DFT results

NH2/NH3-terminated AlN(0001), with NH2 on 3/4 and NH3 on 1/4 of the topmost Al atoms, reaction N-H* + Si(nPr)(OMe)3 → N-Si(nPr)(OMe)2* + MeOH (Si(nPr)(OMe)3 = trimethoxy(propyl)silane), 1.00 nm² periodic slab, gas held at 10 Pa
functional: transition-state theory on rev-vdW-DF2//r2SCAN+rVV10
remark: this method missed its lab check on sticking probabilities; a higher saddle may lie on the way; the polar slab has an unscreened field
Arrhenius activation energy for reaction from the adsorbed state (250 °C): 1.62 eV
log10(k/s⁻¹) from the adsorbed state at 250 °C: -6.0
log10 of the rate constant of the reverse reaction in s⁻¹ at 250 °C: 7.0
log10 of the reactive sticking coefficient at 250 °C: -18.3

methyl-functionalized amorphous SiO2 (model of SiOCH) with 2.8 Si-CH3/nm² and 1.4 OH/nm², reaction O-H* + SiMe3Cl → O-SiMe3* + HCl (SiMe3Cl = chlorotrimethylsilane), 1.45 nm² periodic slab, gas held at 10 Pa
functional: transition-state theory on ωB97M-V//r2SCAN+rVV10
remark: r2SCAN+rVV10 missed its lab check on sticking probabilities; one patch of a glass that a learned potential made; the slab may have a lower form
Arrhenius activation energy for reaction from the adsorbed state (250 °C): 1.37 eV
log10(k/s⁻¹) from the adsorbed state at 250 °C: -1.6
log10 of the rate constant of the reverse reaction in s⁻¹ at 250 °C: -2.7
log10 of the reactive sticking coefficient at 250 °C: -12.7

bare ruthenium(0001), reaction [C5H6O2]H* + Hf(MeCp)2Me(OMe) → [C5H6O2]Hf(MeCp)2(OMe)* + CH4 (Hf(MeCp)2Me(OMe) = methoxo(methyl)bis(methylcyclopentadienyl)hafnium) at a full inhibitor layer of acetylacetone (enol) (bound by Hacac → C5H7O2* + ½ H2; 2.5 per nm²), 1.57 nm² periodic slab, gas held at 10 Pa
functional: transition-state theory on optB88-vdW//r2SCAN+rVV10
remark: not checked against measurements; with estimated vibrations
Arrhenius activation energy for reaction from the adsorbed state (250 °C): 1.08 eV
log10(k/s⁻¹) from the adsorbed state at 250 °C: 0.1
log10 of the rate constant of the reverse reaction in s⁻¹ at 250 °C: -6.5
Ea for desorption of the gaseous product (Arrhenius, 250 °C): 0.49 eV
log10 of the desorption rate constant of the gaseous product in s⁻¹ at 250 °C: 10.6
log10 of the reactive sticking coefficient at 250 °C: -8.2

bare TiN(100) surface, reaction IMe → C5H7N2* + H* (by C-H scission, on the surface's metal atoms; IMe = 1,3-dimethylimidazol-2-ylidene), 1.16 nm² periodic slab, gas held at 10 Pa
functional: transition-state theory on optB88-vdW//r2SCAN+rVV10
remark: r2SCAN+rVV10 missed its lab check on sticking probabilities
Arrhenius activation energy for reaction from the adsorbed state (250 °C): 1.33 eV
log10(k/s⁻¹) from the adsorbed state at 250 °C: -0.2
log10 of the rate constant of the reverse reaction in s⁻¹ at 250 °C: 1.1
log10 of the reactive sticking coefficient at 250 °C: -4.3

bare W(110), reaction HfCp(NMe2)3 → C11H22HfN3* + H* (by C-H scission; HfCp(NMe2)3 = (cyclopentadienyl)tris(dimethylamido)hafnium) at a full inhibitor layer of methanethiol (bound by MeSH → CH3S* + ½ H2; 8.1 per nm²), less one molecule per cell,, 1.48 nm² cell, gas at 10 Pa
functional: transition-state theory on rev-vdW-DF2//r2SCAN+rVV10
remark: not checked against measurements; an unconfirmed saddle; its electronic state is in doubt; the reference layer relaxed to a lower form; with estimated vibrations
Arrhenius activation energy for reaction from the adsorbed state (250 °C): 2.21 eV
log10(k/s⁻¹) from the adsorbed state at 250 °C: -13.1

amorphous Si3N4, surface groups: 4.3 NH2/nm² + 4.3 NH/nm², reaction Ru(dmbd)(CO)3 → Ru(dmbd)(CO)2* + CO (Ru(dmbd)(CO)3 = tricarbonyl(2,3-dimethylbutadiene)ruthenium) at a full inhibitor layer of butanal (bound by butanal → C4H8O*; 0.9 per nm²), 1.16 nm² periodic slab, gas held at 10 Pa
functional: transition-state theory on optB88-vdW//r2SCAN+rVV10
remark: not checked against measurements; from a constrained structure, not a true saddle; its edge-sharing tetrahedra may be unusually reactive; one patch of a glass that a learned potential made; the constraint may raise the top; the slab has a lower form; the true top may be higher; with estimated vibrations
Arrhenius activation energy for reaction from the adsorbed state (250 °C): 1.85 eV
log10(k/s⁻¹) from the adsorbed state at 250 °C: -3.7
log10 of the reactive sticking coefficient at 250 °C: -14.2

amorphous HfO2 surface bearing 6.7 OH groups per nm², reaction O-H* + HfCp2Me2 → O-Hf(C5H5)2Me* + CH4 (HfCp2Me2 = bis(cyclopentadienyl)dimethylhafnium) at a full inhibitor layer of trimethoxy(propyl)silane (bound by Si(nPr)(OMe)3 + H* → SiC5H13O2* + CH4O; 2.5 per nm²), 1.19 nm² periodic slab, gas held at 10 Pa
functional: transition-state theory on r2SCAN+rVV10
remark: not checked against measurements; from a constrained structure, not a true saddle; one patch of a glass that a learned potential made; with estimated vibrations
Arrhenius activation energy for reaction from the adsorbed state (250 °C): 3.62 eV
log10 of the pre-exponential factor for the reaction from the adsorbed state in s⁻¹ at 250 °C: 11.3
log10(k/s⁻¹) from the adsorbed state at 250 °C: -23.6
log10 of the reactive sticking coefficient at 250 °C: -36.1

bare copper(111), reaction EtOH → OEt* + H* (by O-H scission; EtOH = ethanol), 0.88 nm² periodic slab, gas held at 10 Pa
functional: transition-state theory on r2SCAN+rVV10
remark: this method missed its lab check on sticking probabilities
Arrhenius activation energy for reaction from the adsorbed state (250 °C): 0.94 eV
log10 of the pre-exponential factor for the reaction from the adsorbed state in s⁻¹ at 250 °C: 12.9
log10(k/s⁻¹) from the adsorbed state at 250 °C: 3.8
log10 of the rate constant of the reverse reaction in s⁻¹ at 250 °C: 1.0
log10 of the reactive sticking coefficient at 250 °C: -6.8

amorphous Ta2O5 surface bearing 4.7 OH groups per nm², reaction O-H* + HfI4 → O-HfI3* + HI, 1.27 nm² periodic slab, gas held at 10 Pa
functional: transition-state theory on r2SCAN+rVV10
remark: this method missed its lab check on sticking probabilities; includes a surface proton's move; one patch of a glass that a learned potential made; the slab has a lower form
Arrhenius activation energy for reaction from the adsorbed state (250 °C): 0.73 eV
log10 of the pre-exponential factor for the reaction from the adsorbed state in s⁻¹ at 250 °C: 11.5
log10(k/s⁻¹) from the adsorbed state at 250 °C: 4.5

bare molybdenum(110), reaction MoCl5 → MoCl4* + Cl* at a full inhibitor layer of pentanenitrile (bound by BuCN → C5H8N* + ½ H2; 2.6 per nm²), less one molecule per cell,, 1.54 nm² periodic slab, gas held at 10 Pa
functional: transition-state theory on optB88-vdW//r2SCAN+rVV10
remark: not checked against measurements; with estimated vibrations
Arrhenius activation energy for reaction from the adsorbed state (400 °C): 0.23 eV
log10(k/s⁻¹) from the adsorbed state at 400 °C: 11.5
log10 of the rate constant of the reverse reaction in s⁻¹ at 400 °C: 10.5
log10 of the forward rate per site in s⁻¹ at 400 °C, ignoring the reverse reaction: 4.1

amorphous Al2O3 with 7.2 OH per nm², reaction C3H9OSi* + H2 → C3H10OSi + H* at a full inhibitor layer of (dimethylamino)trimethylsilane (bound by SiMe3(NMe2) + H* → SiC3H9* + C2H7N; 2.7 per nm²), 1.11 nm² cell, gas at 10 Pa
functional: transition-state theory on HSE06-D3(BJ)//r2SCAN+rVV10
remark: r2SCAN+rVV10 missed its lab check on layers' densities and losses; one patch of a glass that a learned potential made; the slab has a lower form
Arrhenius activation energy for reaction from the adsorbed state (250 °C): 1.98 eV
log10(k/s⁻¹) from the adsorbed state at 250 °C: -8.8
log10 of the rate constant of the reverse reaction in s⁻¹ at 250 °C: 10.4
log10 of the reactive sticking coefficient at 250 °C: -21.0